Al₂Ti₂NiCoRh₂ (space group Cmmm) by PBEsol => mean distance from Ti to its 8 nearest neighbours 2.573 Å